Simulation summary

Task: estimate the MACE-MPA-0 (machine-learned potential) result for Ni$_2$AuCuSn$_4$ [P$\bar{3}$m1, no. 164].
Answer: bulk modulus 86 GPa